orthorhombic ordered Cu2CdSi0.5Ge0.5S4 (Amm2), fixed Cu4Zn2SiGeS8 cell by r²SCAN => average electron effective mass 0.22 m₀
CoTeCl (C2/m) by r²SCAN+rVV10 (remark: doubtful) => average electron effective mass 0.72 m₀
orthorhombic C2Cl4N3P (Cmcm) by LDA => average electron effective mass 3.80 m₀
monoclinic In4Sb2Se9 (Cm) by r²SCAN+D3(BJ) (remark: doubtful: the gap is so narrow that the bands may be inverted) => average electron effective mass 0.18 m₀
trigonal dibismuth triselenide (Bi2Se3) (P31c), under biaxial strain of +1% in the (10-10) plane by PBEsol (remark: doubtful: the gap is so narrow that the bands may be inverted) => average electron effective mass 0.24 m₀ [observed: unstrained Bi2Se3 (R-3m): electron mass = 0.155 m_e]
orthorhombic ordered AlP0.2As0.6Sb0.2 (Imm2), fixed Ga5PAs3Sb cell by MS-PBEl (remark: doubtful) => average electron effective mass 0.36 m₀
trigonal lithium hexafluoroplumbate(IV) (Li2PbF6) (P-31m) by r²SCAN => average electron effective mass 0.90 m₀
tetragonal ordered Ga0.2Al0.8As (I-4m2), under uniaxial strain of +2% in the [110] direction, other dimensions fixed by PBEsol => average electron effective mass 0.12 m₀
Fr2HfF6 (P-3m1) by PBEsol => average electron effective mass 0.41 m₀
triclinic C3H6N8 (P-1), pressurized to 1.5 GPa by HSE06+D3(BJ) => average electron effective mass 3.88 m₀
Cu3AgAl4O8 (R-3m) by PBEsol => average electron effective mass 0.64 m₀
monoclinic elemental sulfur (S) (C2/c), pressurized to 8 GPa by r²SCAN+D3(BJ) => average electron effective mass 0.60 m₀
LiNbO3-type magnesium titanium trioxide (R3c), under biaxial strain of +2% in the (0001) plane by HSE06 (remark: doubtful) => average electron effective mass 1.76 m₀
tetragonal SrCuSeF (P4/nmm) by PBEsol => average electron effective mass 0.24 m₀
Rb2KNaCu2As2 (Pm) by PBEsol => average electron effective mass 0.28 m₀
monoclinic Bi2InS4I (C2/m), +3% biaxial (001) strain at constant perpendicular cell length by r²SCAN => average electron effective mass 0.40 m₀
monoclinic C6Cl4S4 (P2_1/c), uniaxial [001] strain of +2.4% by rVV10 => average electron effective mass 1.42 m₀
HfW2O8 (P-3m1) by vdW-DF2 => average electron effective mass 0.89 m₀
BaAsBS4 (C2/m) by r²SCAN => average electron effective mass 0.70 m₀
tetragonal Fr2AsOF5 (I4mm) by PBEsol (remark: doubtful: the cell isn't fully relaxed) => average electron effective mass 0.75 m₀
monoclinic PbGe2Br6 (C2/m) by PBEsol (remark: doubtful: it relaxed to a cell whose proportions differ from the given one's by over 8%) => average electron effective mass 0.60 m₀
InGa4P5 (Cm) by r²SCAN => average electron effective mass 0.31 m₀
Sr2LiAuO4 (P4/mmm) by HSE06 => average electron effective mass 0.94 m₀
rhombohedral TiSn3S8 (R-3m) by PBEsol => average electron effective mass 0.58 m₀